Task: estimate the B2GP-PLYP-D3(BJ)//ωB97X-D3(BJ) result for the gas-phase dissociative electron attachment e⁻ + V(vinyl)Cl3 → VCl3 + C2H3⁻ (remark: not checked against measurements).
Answer: 0 K thermochemical threshold energy 1.76 eV

Task: estimate the PBE0-D3(BJ)//ωB97X-D3(BJ) result for the gas-phase dissociative ionization e⁻ + ZrHCl → ZrH⁺ + Cl + 2 e⁻ (remark: not checked against measurements).
Answer: 0 K thermochemical threshold energy 11.81 eV